Simulation summary

At the r²SCAN+U level, Rb2U(PO4)2 (space group No. 147) shows a K0 of 32 GPa.

According to r²SCAN with spin–orbit coupling, TeS2 (tellurium disulfide) (space group No. 164) has a valence-band spin-splitting energy of 0.00 meV, a valence-band spin-splitting coefficient α of 0.00 eV Å, a conduction-band spin splitting of 0.00 meV and a spin-splitting strength α in the conduction band of 0.00 eV Å.

At the r2SCAN meta-GGA level, Zr2PbC (space group P63/mmc) shows an imaginary part of the interband dielectric function at 0.5 eV of 35, an imaginary part of the interband dielectric function at 0.75 eV of 32, an imaginary part of the interband dielectric function at 1 eV of 23, an imaginary part of the interband dielectric function at 1.25 eV of 17, an imaginary part of the interband dielectric function at 1.5 eV of 16 and an imaginary part of the interband dielectric function at 2 eV of 17.

According to r²SCAN+rVV10, La2YScSb4 (space group P2/m) has a real dielectric function ε1(633 nm) of 8.7 and a dielectric loss factor ε″ at 633 nm wavelength of 12.

According to r²SCAN with spin–orbit coupling, K8As2Te (space group No. 71) has a valence-band spin-splitting energy of 0.00 meV, a valence-band spin-splitting coefficient α of 0.00 eV Å, a conduction-band spin splitting of 0.00 meV and a spin-splitting strength α in the conduction band of 0.00 eV Å.

At the r2SCAN meta-GGA level, Pt7Cu3 (space group No. 12) shows a ρλ along the worst axis of 16.0 ×10⁻¹⁶ Ω m².

According to r2SCAN meta-GGA, Hf2Co2Pd (space group No. 127) has an occupation n_5d per Hf atom of 3.1, a DOS-weighted average of E − EF over occupied Hf 5d states of -2.54 eV, an occupation n_3d per Co atom of 7.9, a DOS-weighted average of E − EF over occupied Co 3d states of -2.13 eV, an occupation n_4d per Pd atom of 9.2 and a DOS-weighted average of E − EF over occupied Pd 4d states of -3.29 eV.

At the r²SCAN+rVV10 level, the 99Ru Mössbauer spectrum of RuPtSb6 (space group C2/m) shows a δIS (Ru, rel. to Ru metal) of -0.47 mm/s, a Ru Mössbauer quadrupole coupling constant e²qQ of -0.14 mm/s, an electric field gradient Vzz at Ru of -1.75 ×10²¹ V/m² and an electric field gradient asymmetry η at the ruthenium nucleus of 0.26.

According to r2SCAN meta-GGA, FePd4Au (space group No. 47) has a NN Pd–Pd separation of 2.63 Å, a closest Fe–Pd contact distance of 2.71 Å and a closest Pd–Au contact distance of 2.80 Å.

According to r2SCAN meta-GGA, K2LiVO4 (space group Cmc21) has an E_above_hull of 10 meV atom⁻¹, a cohesive energy (E_coh) of 4.85 eV/atom and a density ρ of 2.69 g cm⁻³.

According to r2SCAN meta-GGA, Co2NiRh5 (space group No. 139) has a magnetic moment of 1.06 μB/atom.

According to r2SCAN meta-GGA, Cu11Zn (space group No. 10) has a L* of 86, a redness (a*) of 2, a CIE b* of 9 and a CIELAB chroma C* of 9.